* GeSiO4 (P3121), temperature: 600, bands: hse06, carriers: electrons, doping: 19: phonons at Γ and the response to a field (r2SCAN) ε<sub>s</sub> (AMSET input) 5.2, effective polar optical phonon energy ħω_po 75 meV
* tetragonal Ag<sub>2</sub>MgSnSe<sub>4</sub> (P-42m, tetragonal): phonons at Γ and the response to a field (r2SCAN) ε<sub>s</sub> (AMSET input) 10.5, effective polar optical phonon energy ħω_po 23 meV
* tetragonal MgCdGe<sub>2</sub>P<sub>4</sub> (I-4, tetragonal): phonons at Γ and the response to a field (r2SCAN+rVV10) ε<sub>s</sub> (AMSET input) 11.7, effective polar optical phonon energy ħω_po 44 meV
* triclinic Y<sub>4</sub>Ga<sub>4</sub>O<sub>11</sub> (P1, triclinic): phonons at Γ and the response to a field (r2SCAN) ε<sub>s</sub> (AMSET input) 22.0, effective polar optical phonon energy ħω_po 66 meV
* triclinic Ba<sub>3</sub>SrMo<sub>4</sub>O<sub>16</sub> (P1, triclinic): phonons at Γ and the response to a field (r2SCAN+U) ε<sub>s</sub> (AMSET input) 9.5, effective polar optical phonon energy ħω_po 37 meV
* orthorhombic GeSe, temperature: 600, bands: hse06, carriers: holes, doping: 19: phonons at Γ and the response to a field (r2SCAN+rVV10) ε<sub>s</sub> (AMSET input) 19.1, effective polar optical phonon energy ħω_po 26 meV
* AgZnGaS3 (Cc), temperature: 300, bands: hse06, carriers: holes, doping: 19: phonons at Γ and the response to a field (r2SCAN) ε<sub>s</sub> (AMSET input) 9.1, effective polar optical phonon energy ħω_po 37 meV
* monoclinic Sc<sub>2</sub>GeTe<sub>4</sub> (C2/m, monoclinic): phonons at Γ and the response to a field (r2SCAN+rVV10) ε<sub>s</sub> (AMSET input) 47.9, effective polar optical phonon energy ħω_po 20 meV